Simulation summary

We ran DFT (PBEsol) on the neutral point defect Vac_O (site 1 of 3) in Sr2TiPbO6 (space group P21/c) (40-atom cell, chemical potentials of the pure elements) and found that its E_form is 2.28 eV.
We ran HSE06 hybrid DFT on the neutral point defect Vac_Al (site 2 of 3) in Ga2Al4AsSb5 (space group Pmm2) (24-atom cell, chemical potentials of the pure elements) (remark: doubtful: it includes the strain energy of another functional's geometry) and found that its E_form is 3.19 eV.
We ran r2SCAN meta-GGA on the neutral point defect Va_Li (site 2 of 3) in Li3VOF5 (space group P1) (30-atom cell, chemical potentials of the pure elements) and found that its E_form is 4.06 eV.
We ran TM on the neutral point defect Vac_Co in Hf3Co2Zn3 (space group P31m) (24-atom cell, chemical potentials of the pure elements) (remark: doubtful: it includes the strain energy of another functional's geometry) and found that its E_form is 1.10 eV.
We ran r2SCAN meta-GGA on the neutral point defect Vac_Co in BaCoO2 (space group P3121) (36-atom cell, chemical potentials of the pure elements) (remark: doubtful) and found that its E_form is 0.12 eV.
We ran r2SCAN meta-GGA on the neutral point defect Vac_S (next to 1 Cu, 2 Sc and 1 Sn) in ScCuSnS3 (space group Cmc21) (36-atom cell, chemical potentials of the pure elements) and found that its E_form is 3.20 eV.
We ran MS-PBEl on the neutral point defect Cu_i in 4H-GeC (space group P63mc) (32-atom cell, Ge-rich growth conditions) (remark: doubtful: it includes the strain energy of another functional's geometry) and found that its E_form is 6.00 eV.
We ran r2SCAN meta-GGA on the neutral point defect Pt_Ti in ZrTiPt2Si2 (space group P-4m2) (48-atom cell, chemical potentials of the pure elements) and found that its E_form is 4.42 eV.
We ran MACE-MPA-0 (machine-learned potential) on a neutral Cl vacancy (site 3 of 3) in RbCrCl3 (space group C2/c) (40-atom cell, from the pure elements) (remark: not the ground state) and found that its E_form is 2.76 eV.
When a neutral Sn vacancy (site 3 of 4) in Y3Sn7 (space group Cmmm) (30-atom cell, Y-rich) is calculated with DFT-LDA (remark: doubtful: it includes the strain energy of another functional's geometry), the E_form is 0.38 eV.
We ran DFT (PBEsol) on the neutral point defect N_i in Au6Zn8Sn (space group R-3) (30-atom cell, chemical potentials of the pure elements) and found that its E_form is 1.39 eV.
We ran r2SCAN meta-GGA on the neutral point defect Au_Sn in AuSn2Sb (space group R-3m) (28-atom cell, chemical potentials of the pure elements) and found that its E_form is 0.24 eV.
When the neutral point defect Vac_N (site 3 of 4) in SrMg3SnN4 (space group Cm) (27-atom cell, chemical potentials of the pure elements) is calculated with PBEsol+D3(BJ) (remark: doubtful: it includes the strain energy of another functional's geometry), the E_form is 3.44 eV.
We ran rev-vdW-DF2 on a neutral P vacancy in Cd2Sn2PSb3 (space group C2) (32-atom cell, from the pure elements) (remark: doubtful: it includes the strain energy of another functional's geometry) and found that its E_form is 0.76 eV.
We ran r2SCAN+D3(BJ) on a neutral O interstitial in Ag2RhBr6 (space group P-31m) (27-atom cell, from the pure elements) and found that its E_form is 0.76 eV.
We ran DFT (PBEsol) on the neutral point defect F_i in FrIBrCl (space group R3m) (32-atom cell, chemical potentials of the pure elements) and found that its E_form is -0.79 eV.
We ran DFT (PBEsol) on the neutral point defect Pt_Ag in ZrPt6Ag (space group P4/mmm) (32-atom cell, chemical potentials of the pure elements) and found that its E_form is 0.01 eV.
We ran HSE06 hybrid DFT on the neutral point defect Vac_Zn (site 4 of 7) in HgZn7S4Te4 (space group P3m1) (48-atom cell, chemical potentials of the pure elements) (remark: doubtful: it includes the strain energy of another functional's geometry) and found that its E_form is 2.35 eV.
When the neutral point defect I_i in CsCaI3 (space group R-3c) (30-atom cell, chemical potentials of the pure elements) is calculated with SevenNet-0 (machine-learned potential) (remark: doubtful: the cell, or its vacuum, may be too small for this result), the E_form is -0.14 eV.
When the neutral point defect Zr_Hf in HfZrTi2Si8 (space group Pmm2) (48-atom cell, chemical potentials of the pure elements) is calculated with r2SCAN meta-GGA, the E_form is -0.27 eV.
We ran mBEEF on the neutral point defect In_i in Ag9In2Bi (space group P4/mmm) (24-atom cell, chemical potentials of the pure elements) (remark: doubtful: it includes the strain energy of another functional's geometry) and found that its E_form is 1.86 eV.
We ran TPSS on the neutral point defect Vac_Mg (site 1 of 7) in Mg14NiSn (space group Amm2) (32-atom cell, chemical potentials of the pure elements) (remark: doubtful: it includes the strain energy of another functional's geometry) and found that its E_form is 0.90 eV.
We ran r2SCAN meta-GGA on the neutral point defect Ag_Mo in Nb3Mo3AgAl (space group R3) (32-atom cell, chemical potentials of the pure elements) and found that its E_form is 0.53 eV.
When the neutral point defect H_i in CdGa2O4 (space group P-42m) (28-atom cell, chemical potentials of the pure elements) is calculated with HSE06 hybrid DFT (remark: doubtful: it includes the strain energy of another functional's geometry), the E_form is 0.62 eV.
When a neutral P vacancy in LaIrSiP (space group P4/nmm) (32-atom cell, from the pure elements) is calculated with r2SCAN meta-GGA, the E_form is 1.96 eV.
We ran r2SCAN+SOC on the neutral point defect Vac_Rh in LaYRh2Ge4 (space group C2/m) (32-atom cell, chemical potentials of the pure elements) (remark: doubtful: it includes the strain energy of another functional's geometry) and found that its E_form is 2.51 eV.
We ran PET-OMAD-S (machine-learned potential) on a neutral Pt-on-Hf antisite in ScHfPtPd (space group F-43m) (32-atom cell, from the pure elements) and found that its E_form is -0.77 eV.
We ran r2SCAN+D3(BJ) on a neutral H interstitial in CaPdSeO6 (space group P312) (27-atom cell, from the pure elements) and found that its E_form is -0.23 eV.
We ran DFT-LDA on the neutral point defect Vac_Ni (site 2 of 2) in G-phase Ti6Ni7Al16 (29-atom cell, chemical potentials of the pure elements) (remark: doubtful: it includes the strain energy of another functional's geometry) and found that its E_form is 2.64 eV.
We ran DFT (PBEsol) on the neutral point defect H_i in Hf6O (space group R-3) (28-atom cell, O-rich growth conditions) and found that its E_form is -0.39 eV.
We ran DFT-LDA on the neutral point defect Cl_Br (site 1 of 2) in InClBr2 (space group C2) (32-atom cell, chemical potentials of the pure elements) and found that its E_form is -0.16 eV.
We ran DFT (PBEsol) on the neutral point defect Vac_In (next to 3 P and 1 Sb) in In3Al3P4Sb2 (space group P1) (48-atom cell, chemical potentials of the pure elements) (remark: doubtful) and found that its E_form is 1.84 eV.